* InMgScSn in Pmmm: r2SCAN plasma frequency 5.56 eV, Fermi-surface rms average of vF 7.50 ×10⁵ m/s, interconnect figure of merit ρλ 12.6 ×10⁻¹⁶ Ω m², minimum plasma energy ħω_p 5.42 eV, max. plasma freq. 5.71 eV, figure of merit ρλ along the optimal transport axis 11.9 ×10⁻¹⁶ Ω m²
* FeO6Sr2Ta in P2_1/c: r2SCAN+U electron effective mass along b 2.0 m0, electron mass in a direction 18° away from the perpendicular to the b–c plane 3.1 m0, effective electron mass at 18° to the c direction 21 m0
* CuO8S2Tl in P-3: r2SCAN volume magnetization μ0M 0.14 T
* Au2Br2ORb6 in C2/m: r2SCAN+rVV10 modulus of the bromine nuclear quadrupole coupling e²Qq/h 12.9 MHz, position of the highest-frequency peak in the bromine NQR spectrum 6.45 MHz
* At5Ce4Ru in C2/m: r2SCAN+rVV10 per-atom electron population of the occupied Ce(5d) states 2.0, occupied Ce 5d band centre relative to the VBM -2.56 eV, per-atom electron population of the occupied Ce(4f) states 1.2, occupied Ce 4f band centre relative to the VBM -0.49 eV, per-atom electron population of the occupied Ru(4d) states 7.3, occupied Ru 4d band centre relative to the VBM -2.25 eV
* Cu4Hf2ScSi4 in Immm: r2SCAN shortest Cu–Si bond length 2.34 Å, shortest Sc–Si bond length 2.78 Å, shortest Hf–Si bond length 2.80 Å
* Sr3Si4P6 in P21/m: r2SCAN mean net atomic charge of Sr from Bader analysis 1.49 e, mean net atomic charge of Si from Bader analysis 1.54 e, mean net atomic charge of P from Bader analysis -1.77 e
* Ca2Pt3Si4Ti in P-4m2: r2SCAN 11 component of the elastic stiffness tensor in Voigt notation 180 GPa, 12 component of the elastic stiffness tensor in Voigt notation 76.2 GPa, 13 component of the elastic stiffness tensor in Voigt notation 111 GPa, 33 component of the elastic stiffness tensor in Voigt notation 189 GPa, 44 component of the elastic stiffness tensor in Voigt notation 52.7 GPa, 66 component of the elastic stiffness tensor in Voigt notation 42.9 GPa
* MoZn3 in Cmmm: r2SCAN per-atom electron population of the occupied Mo(4d) states 6.0, EF-referenced center of mass of the occupied Mo 4d partial DOS -1.98 eV, per-atom electron population of the occupied Zn(3d) states 10, EF-referenced center of mass of the occupied Zn 3d partial DOS -7.44 eV
* Ca6Ag2Ga in Fmmm: r2SCAN Vzz(Ag) -1.14 ×10²¹ V/m², asymmetry parameter of the electric field gradient at Ag 0.41, Vzz(Ga) 0.47 ×10²¹ V/m², asymmetry parameter of the electric field gradient at Ga 0.67, modulus of the gallium nuclear quadrupole coupling e²Qq/h 1.96 MHz, position of the highest-frequency peak in the gallium NQR spectrum 1.05 MHz
* NdOs2B2 in Fddd: r2SCAN partial DOS of Nd 5d states at EF per eV and Nd atom 0.21, partial DOS of Os 5d states at EF per eV and Os atom 0.57, partial DOS of B 2p states at EF per eV and B atom 0.11
* Cl4KNaRb2 in Imma: r2SCAN+rVV10 shifted to the HSE06 gap E_onset (direct absorption, α = 1/μm) 6.30 eV, calculated excess of the optical onset over the energy gap 0.01 eV, E_onset (direct absorption, α = 10/μm) 7.08 eV, direct contribution to the absorption coefficient at 589 nm 0.00 per μm, maximum theoretical PV efficiency for a 0.5-micrometer-thick absorber (direct absorption only) 0.0 %
* Fe3Mn2 in C2/c: r2SCAN mean atomic volume 13.3 Å^3/atom
* Rh3Ti5 in P4/mmm: r2SCAN partial DOS of Ti 3d states at EF per eV and Ti atom 0.62, partial DOS of Rh 4d states at EF per eV and Rh atom 0.54
* Np3PaRb3S8 in R-3m: r2SCAN+rVV10 Vzz(Rb) -5.34 ×10²¹ V/m², asymmetry parameter of the electric field gradient at Rb 0.39, modulus of the rubidium nuclear quadrupole coupling e²Qq/h 17.2 MHz, position of the highest-frequency peak in the rubidium NQR spectrum 8.83 MHz
* ZrNi2B2 in I4/mmm: r2SCAN G 152 GPa, Young's modulus of elasticity 378 GPa, transverse contraction ratio 0.24, D_calc 7.43 g/cm3, K 245 GPa, universal elastic anisotropy index 0.29